monoclinic cadmium mercury zinc sulfide Cd₄HgZnS₆ (Cm, monoclinic) was studied in PBE, where its shortest Hg–neighbor distance in the first coordination shell equals 2.577 Å and its longest Hg bond length in the first coordination shell equals 2.583 Å.